compound  space group  method  calculated least direct gap [eV]
tetragonal Sr3V5O12  I41/acd  HSE06 hybrid DFT  2.04